We ran DFT-HSE06 on indium vacancy near the Al₂O₃/In₀.₅Ga₀.₅As(110) interface (depth 7.0 Å in In₀.₅Ga₀.₅As from interface 2, the lower (110) In₀.₅Ga₀.₅As face in contact with Al₂O₃, bonded to 4 As) (remark: one site in one model; shallow levels aren't counted; the defect moves or rebonds away from this site) and found that its stable defect charge at EF − EV = 0, with EV that of In₀.₅Ga₀.₅As is 3 e and its stable charge state at the CBM of In₀.₅Ga₀.₅As is -2 e.